Computed values

- monoclinic Ga2O3, vacancy–C defect pair (V_O–C_O), on the O site with 4 Ga neighbours at a mean 2.01 Å and the O site with 3 Ga neighbours at a mean 1.87 Å, net spin 0 μB at charge +2 and 1 μB at charge +1, in a metastable form at charge +1: DD-r2SCAN (remark: one charge is never the lowest (negative U); one vibration describes it poorly; such values missed their lab check) Huang–Rhys S of the final charge state +2 after a vertical transition at the geometry of charge state +1 64, effective vibrational energy ħΩ of the charge +2 state along the +2/+1 configuration coordinate 35 meV, effective vibrational energy ħΩ of the charge +1 state along the +2/+1 configuration coordinate 22 meV
- CH3NCH2 adsorbed on the Al-terminated Ni2Al3(10-11) surface: detailed balance with unit sticking on r2SCAN+rVV10//rev-vdW-DF2 (remark: the same calculation in rev-vdW-DF2 missed its lab check on binding energies) lg(k_des/s⁻¹) at T = 200 °C -9.8, lg(k_des/s⁻¹) at T = 300 °C -5.0, lg(k_des/s⁻¹) at T = 400 °C -1.6